## cubic trinickel silicide (No. 221), Ni-site Ag, 1 in 24
DFT (PBE) results
density of states within about 0.4 eV of the Fermi level: 0.493 states/eV per atom

## bcc iron (No. 229), neutral single vacancy, 32-atom cell
DFT (PBE) results
density of states within about 0.4 eV of the Fermi level: 0.995 states/eV per atom
spin polarisation near the Fermi level: 18.54 %
net spin moment of the cell: 69.04 μB
largest spin moment on one atom: 2.373 μB

## hexagonal TiMoS4 (No. 187), neutral S vacancy (next to 3 Mo), 24-atom cell
optB88-vdW results
density of states within about 0.4 eV of the Fermi level: 0.320 states/eV per atom

## TaNbCN (R3m), neutral C vacancy, 28-atom cell
DFT (r2SCAN) results
density of states within about 0.4 eV of the Fermi level: 0.315 states/eV per atom

## orthorhombic ordered Hf0.8Zr0.2N (No. 71)
DFT (r2SCAN) results
density of states within about 0.4 eV of the Fermi level: 0.287 states/eV per atom

## tetragonal La3TeS2 (No. 139)
DFT (r2SCAN) results
density of states within about 0.4 eV of the Fermi level: 0.565 states/eV per atom
shear modulus (Hill average): 34.85 GPa
Young's modulus (Hill average): 89.92 GPa
elastic constant C11: 115.0 GPa
elastic constant C12: 76.60 GPa
elastic constant C13: 20.57 GPa

## Al2PAs (R-3m), neutral Al-on-P antisite, 52-atom cell
DFT-LDA results
density of states within about 0.4 eV of the Fermi level: 0.304 states/eV per atom

## A15 niobium-germanium
optB88-vdW results
density of states within about 0.4 eV of the Fermi level: 1.131 states/eV per atom

## Si4Ge3C (P-43m), neutral C-on-Si antisite, 32-atom cell
GFN1-xTB (tight binding) results
density of states within about 0.4 eV of the Fermi level: 0.195 states/eV per atom

## SnSiGe2 (P-4m2)
rev-vdW-DF2 results
density of states within about 0.4 eV of the Fermi level: 0.064 states/eV per atom
energy of mixing from SiGe and SnGe in the F-43m structure: 45.56 meV/atom

## monoclinic Sn3Si4 (No. 8), neutral Si vacancy (site 8 of 8), 42-atom cell
DFT (r2SCAN) results
density of states within about 0.4 eV of the Fermi level: 0.168 states/eV per atom

## hexagonal BaSn3 (No. 194), neutral N interstitial, 24-atom cell
DFT (PBEsol) results
density of states within about 0.4 eV of the Fermi level: 0.420 states/eV per atom